Within HSE06, a vacancy of O next to interstitial H in HfZrO4 [Pc] (polar orthorhombic phase, Hf and Zr in alternate (001) planes, charge -2, spin 1/2, on the O site with 1 Hf and 2 Zr at a mean 2.11 Å, about C1 symmetry, nucleus: Zr with 1 H at 2.10 Å and 6 O at 2.10 to 2.75 Å, 3.17 Å from the atom with the most spin) (remark: not checked against measurements) is found to have an e²qQ/h (⁹¹Zr) of 27.3 MHz and an electric field gradient asymmetry parameter of 0.49.

Within r2SCAN+rVV10, the band of the bend of SiH bonded to three Si (8 modes per cell) at the reacting site after the step Si-H* + Hf(NEtMe)4 → Si-Hf(NEtMe)3* + HNEtMe on (111) face of silicon with one hydrogen atom chemisorbed on each outermost atom (cell area 1.2 nm²) (remark: the product may have lower forms) is found to have a harmonic wave number of the lowest-energy mode in the band of 605 cm-1 and a ν̃_harm of the band's highest-wavenumber component of 646 cm-1.

Within RPBE//rev-vdW-DF2, the dissociation of adsorbed SiCl2F2 into adsorbed SiClF2 and adsorbed Cl on the Si-terminated (021) surface of C49-TiSi2 (indexed with a < c < b) (remark: the saddle is mainly another motion than the bond's breaking) is found to have an energy of the activated complex relative to the reactant in the gas phase of 0.98 eV.

a 5-atom Nb cluster on Cu(111) (lowest form found, unreacted with the surface) was studied in RPBE (remark: the same calculation in r2SCAN+rVV10 missed its lab check), where its −E_form per atom of the adsorbed cluster, relative to isolated adatoms (positive = stable) equals 1.94 eV, its ΔE for detaching one adatom to infinite separation on the surface equals 2.12 eV, its per-atom energy with the bulk metal as zero equals 1.49 eV, its binding energy per atom relative to free atoms (positive = bound) equals 4.90 eV and its dissociation energy into adsorbed 3-atom and 2-atom clusters equals 2.01 eV.

Within r2SCAN+rVV10, Pt(MeCp)Me3 adsorbed on bare monoclinic ZrO2(-111) (coverage 0.75 per nm², intact) (remark: not checked against measurements) is found to have an E_ads (negative for stable adsorption) of -1.09 eV.

Within LDA on rescaled PBEsol geometries, a (113)-oriented surface of Co1 Si2 (CaF2 type, unreconstructed, vicinal of (111), intact Si-Co-Si terrace layer, 2nd lowest-energy edge (PBEsol, midpoint μ), min. CN = 5 at Si, stoichiometric) (remark: not checked against measurements) is found to have an electron work function of 5.14 eV.

a free-standing (101) slab of tetragonal (P42/nmc) HfO2 with 4 cation layers (Miller indices referred to a 3.6 × 3.6 × 5.2 Å cell, clean surface) was studied in one-shot HSE06 on r2SCAN+rVV10 orbitals and geometries (remark: this method missed its lab check; the k-mesh can miss a band edge), where its average bulk-referenced IP of the two surfaces equals 8.39 eV.

Within r²SCAN, Cl segregated at the Σ5 (310)[001] symmetric tilt grain boundary in bcc Mo (0.78 nm² per solute atom) (remark: only its sign was checked against measurements) is found to have a change in ideal work of separation per segregant atom, Rice-Wang thermodynamic model, segregant at its most favourable site on either fracture surface (negative if embrittling) of -4.77 eV and a change in the Griffith work of interfacial separation due to the solute (most stable site on either fracture surface) of -0.97 J/m².

MoO2Cl2 adsorbed on a full inhibitor layer of butanethiol (bound by BuSH + OH* → C4H9S* + H2O; 2.7 per nm²), less one molecule per cell, on amorphous TiO2 with 4.1 OH per nm² (1.46 nm² cell, gas at 10 Pa) was studied in transition-state theory on rev-vdW-DF2//r2SCAN+rVV10 (remark: not checked against measurements; one patch of a glass that a learned potential made; with estimated vibrations), where its common logarithm of the fraction of sites occupied by the intact molecule at equilibrium at 400 °C, disregarding reactions equals -4.4.

Within transition-state theory on rev-vdW-DF2//r2SCAN+rVV10, bis(ethylcyclopentadienyl)ruthenium adsorbed on a full inhibitor layer of (diethylamino)trimethylsilane (bound by SiMe3(NEt2) + H* → SiC3H9* + C4H11N; 2.8 per nm²) on OH-terminated amorphous SiO2 (4.1 OH nm⁻²) (1.45 nm² supercell, gas pressure 10 Pa) (remark: not checked against measurements; one patch of a glass that a learned potential made; the slab has a lower form; with estimated vibrations) is found to have a common logarithm of the fraction of sites occupied by the intact molecule at equilibrium at 250 °C, disregarding reactions of -10.1.

The reaction [C4H8S]H* + RuO4 → [C4H8S]ORuO2(OH)* at a full inhibitor layer of butanethiol (bound by BuSH → C4H9S* + ½ H2; 5.7 per nm²) on bare ruthenium(0001) (1.57 nm² supercell, gas pressure 10 Pa) was studied in transition-state theory on r2SCAN+rVV10 (remark: not checked against measurements; each molecule is taken to wait as the bound ion; with estimated vibrations), where its lg(k_rev/s⁻¹), T = 250 °C equals -6.0 and its log10 of the reaction probability per surface collision at 250 °C equals -6.1.

A surface Ni atom (bonded to 6 Al and 4 Ni, and to C of the adsorbate; 0.1 Å below the adsorbate-free surface's top heavy atom; one of 2 alike) beside reacted InMe3 (split into C2H6In (on Al and Ni) and CH3 (on Al and Ni)) on bare NiAl (110) substrate (adsorbate coverage of 1.08 per nm²) was studied in r2SCAN ΔSCF on r2SCAN+rVV10 geometries (remark: its lab check passed, but had no case like this; other products may be lower), where its Ni 2p3/2 core-level binding energy (CLBE, Fermi-level reference, aligned to one measured peak) equals 852.60 eV, its XPS chemical shift of Ni 2p3/2 from the substrate component equals -0.27 eV, its initial-state contribution to the substrate-referenced nickel 2p3/2 binding-energy shift equals -0.20 eV and its final-state contribution to the Ni 2p3/2 core-level shift relative to the substrate peak equals -0.07 eV.